First-principles data

[PBEsol + Landauer transport] Σ19 (532)[-111] symmetric tilt grain boundary in CsCl-type RhAl (remark: the same calculation in r2SCAN missed its lab check on pure metals' clean boundaries): area-normalized resistance = 3.23 fΩ m², mean electron reflectivity = 58.5 %, Landauer–Büttiker conductance per unit area = 0.1808 ×10¹⁵ S/m²
[ωB97X-D3(BJ)] gaseous ClO⁻, singlet, anion of: chlorine monoxide: ZPE = 0.044 eV, harmonic frequency = 706 1/cm
[LAK + Landauer transport] hcp-Ru(0001)/bcc-Mo(110) interface, listed from the bottom up, matched at 12:11 surface cells, strained by up to 2%, each crystal's close-packed rows turned from the last one's by 14° (remark: the same calculation in r2SCAN missed its lab check; an idealized interface): area-normalized resistance = 0.923 fΩ m², mean electron reflectance for upward incidence from the lower Ru = 64.3 %, mean electron reflection probability for incidence from the upper Mo = 46.8 %, Landauer–Büttiker conductance per unit area = 0.6014 ×10¹⁵ S/m²
[HSE] monoclinic HfO2 in P21/c, interstitial H, charge 0, spin 1/2, about C1 symmetry, nucleus: O with 4 Hf at 2.12 to 2.25 Å and 1 H at 2.20 Å, 2.2 Å from the atom with the most spin (remark: this charge is never the stable one): p-orbital spin population in the atom's PAW sphere = 0.037 electrons
[TASK] B incorporated in place of trivalent C (bonded to three Si) near the interface between SiO2 and basal-plane 4H-SiC, 0.9 Å into the 4H-SiC from interface 2, the C face, (000-1), of 4H-SiC against SiO2 (remark: one site in one model; one charge is only metastable; the same calculation in HSE06 missed its lab check): thermodynamic charge-state transition energy (+1/0) measured from the valence band top of 4H-SiC = -0.02 eV, thermodynamic charge-state transition energy (-1/-2) measured from the valence band top of 4H-SiC = 3.56 eV
[r2SCAN-D4/SMD//B3LYP-D4] oxidative attack of H2O2 on the In–As bond of the InCl2(H2O)–AsH2 cluster model of InAs in water, 3 further explicit waters, etchant at 1 mol/L, multistep oxidation (remark: this method missed its lab check; no saddle was found, so a constrained structure stands in for it; includes the metal's uptake of water; the metal may hold too few waters): ΔG of TS2 vs. separated reactants (In–As cleavage, 25 °C) = -241.8 kJ mol⁻¹
[HSE06 on r2SCAN geometries] amorphous InGaZnO4 cooled from the melt at 3 K/ps, Ga atom (bonded to 4 O; to 5 O without the defect; 3.78 Å from the defect) at interstitial H (charge -1; as a hydroxyl; nearest metals Ga at 2.4 Å, Zn at 2.5 Å, Ga at 2.5 Å, Zn at 2.7 Å and Zn at 2.8 Å) (remark: such values missed their lab check; a learned potential made the glass; it may ionize in a larger cell; metals trap two of the electrons, and in HSE06 such forms are almost never as stable as charge +1; includes a lasting rearrangement of the glass): gallium-71 quadrupolar coupling C_Q = -14.0 MHz
[optB88-vdW//rev-vdW-DF2] dissociation step *RuO3(OH) → *RuO3 + *OH on the (0001) facet of Ru (remark: this method puts whole depositions too far uphill): ΔE of reaction with adsorbates at infinite separation = -0.38 eV